r2SCAN+U gives NaIn2MoF8 (C2/m) a m<sub>e</sub>* (⊥ ab) of 0.41 m_0, an electron effective mass m<sub>e</sub>* along the a direction of 3.6 m_0 and an electron effective mass along [010] of 5.2 m_0.

r2SCAN+U gives O3-lithium chromium oxide a m<sub>e</sub>* (∥ ab) of 2.9 m_0 and an electron m* (∥ c) of 14 m_0.

r2SCAN+rVV10 predicts that PdBr2 (C2/c) has an electron effective mass m<sub>e</sub>* at 15° from the (001) normal of 0.38 m_0, an effective electron mass at 15° to the a direction of 0.70 m_0 and an electron effective mass along [010] of 3.1 m_0.

r²SCAN predicts that Ra<sub>3</sub>HgTa<sub>2</sub>O<sub>9</sub> (P-3m1, #164) has a m<sub>e</sub>* (∥ ab) of 0.71 m_0 and an electron m* (∥ c) of 0.82 m_0.

r2SCAN+rVV10 predicts that orthorhombic KLiCe2Se4 (Cmcm, no. 63) has an electron effective mass m<sub>e</sub>* along the a direction of 0.61 m_0, an electron effective mass along [010] of 0.95 m_0 and an electron m* (∥ c) of 4.0 m_0.

r²SCAN gives KTlTeO3 (P-3) a m<sub>e</sub>* (∥ ab) of 1.0 m_0 and an electron m* (∥ c) of 0.80 m_0.

r2SCAN+rVV10 gives Hg3Se2Br2 (C2/m) an effective electron mass at 2° to the a direction of 0.21 m_0, an electron effective mass along [010] of 0.29 m_0 and an electron effective mass m<sub>e</sub>* at 2° from the (001) normal of 0.32 m_0.

r2SCAN+rVV10 gives CsCeS<sub>3</sub> (C2/m, #12) an electron effective mass m<sub>e</sub>* at 21° from the (001) normal of 32 m_0.

r2SCAN+rVV10 predicts that BaBiCuSe<sub>3</sub> (P2<sub>1</sub>/m, #11) has an electron effective mass along [010] of 0.16 m_0, an effective electron mass at 5° to the a direction of 0.46 m_0 and an electron effective mass m<sub>e</sub>* at 5° from the (001) normal of 8.2 m_0.

r²SCAN gives K<sub>2</sub>RaF<sub>4</sub> (I4<sub>1</sub>/amd, #141) a m<sub>e</sub>* (∥ ab) of 0.52 m_0 and an electron m* (∥ c) of 0.55 m_0.

r2SCAN+U predicts that Li2MnFe(BO3)2 (Cc) has an electron effective mass at 11° from the c axis of 0.63 m_0, an electron effective mass along [010] of 0.85 m_0 and an effective mass of electrons at an angle of 11° to the normal of the (100) plane of 1.0 m_0.

r²SCAN gives Cd<sub>2</sub>InPaO<sub>6</sub> (R3, #146) a m<sub>e</sub>* (∥ ab) of 0.48 m_0 and an electron m* (∥ c) of 0.52 m_0.

r²SCAN gives Li<sub>3</sub>SmDy<sub>2</sub>S<sub>6</sub> (C2/m, #12) an electron effective mass along [010] of 0.44 m_0, an electron effective mass m<sub>e</sub>* along the a direction of 0.44 m_0 and a m<sub>e</sub>* (⊥ ab) of 0.54 m_0.

r2SCAN+rVV10 gives K<sub>4</sub>EuGe<sub>2</sub>Se<sub>6</sub> (C2, #5) an effective mass of electrons at an angle of 7° to the normal of the (100) plane of 0.66 m_0, an electron effective mass along [010] of 0.78 m_0 and an electron effective mass at 7° from the c axis of 1.7 m_0.

r2SCAN+rVV10 predicts that CoOs(NH<sub>3</sub>)<sub>6</sub>(SCN)<sub>6</sub> (P-1, #2) has an effective mass of electrons at an angle of 18° to [11−1] of 27 m_0.

r2SCAN+rVV10 gives C<sub>8</sub>H<sub>16</sub>Br<sub>4</sub>S<sub>2</sub>Te (P2<sub>1</sub>/c, #14) an electron effective mass along [010] of 2.4 m_0 and an electron effective mass m<sub>e</sub>* along the a direction of 15 m_0.

r²SCAN gives potassium calcium carbonate fluoride (P-6m2, #187) a m<sub>e</sub>* (∥ ab) of 0.66 m_0 and an electron m* (∥ c) of 0.55 m_0.

r²SCAN gives Y<sub>3</sub>Mg<sub>2</sub>CrS<sub>8</sub> (R-3m, #166) a m<sub>e</sub>* (∥ ab) of 1.1 m_0 and an electron m* (∥ c) of 0.89 m_0.

r2SCAN+rVV10 gives Eu<sub>2</sub>GeI<sub>6</sub> (P-31m, #162) a m<sub>e</sub>* (∥ ab) of 1.0 m_0 and an electron m* (∥ c) of 0.89 m_0.

r2SCAN+U predicts that iron phosphate (C222<sub>1</sub>, #20) has an electron effective mass along [010] of 20 m_0 and an electron effective mass m<sub>e</sub>* along the a direction of 26 m_0.

r2SCAN+U predicts that NiRhTeO6 (P42nm) has a m<sub>e</sub>* (∥ ab) of 5.1 m_0 and an electron m* (∥ c) of 8.9 m_0.

r²SCAN predicts that Th<sub>2</sub>NpN<sub>5</sub> (C2/c, #15) has an electron effective mass at 8° from the c axis of 9.4 m_0, an effective mass of electrons at an angle of 8° to the normal of the (100) plane of 16 m_0 and an electron effective mass along [010] of 38 m_0.

r2SCAN+rVV10 gives PrPoCl (P4/nmm, #129) a m<sub>e</sub>* (∥ ab) of 0.31 m_0 and an electron m* (∥ c) of 0.95 m_0.

r2SCAN+rVV10 predicts that RbRuBrCl6 (P1) has a [01−1]-direction electron mass of 5.2 m_0 and an effective mass of electrons at an angle of 17° to the normal of the (100) plane of 41 m_0.